formula	symmetry	method	remark	result
ScNbAl2	P4/mmm, no. 123	r2SCAN	metallic, and in good metals electrons carry most of the heat	bulk over shear modulus 1.92; longitudinal sound speed 6.52 km/s; transverse sound speed 3.61 km/s; mean sound speed 4.03 km/s; Debye temperature 460 K; minimum lattice thermal conductivity 1.1 W/(m K)
Ba2Mg2Bi3	C2/m, no. 12	r2SCAN + SOC	-	valence spin splitting 0.00 meV; valence spin splitting coefficient α 0.00 eV Å; conduction spin splitting 0.00 meV; conduction spin splitting coefficient α 0.00 eV Å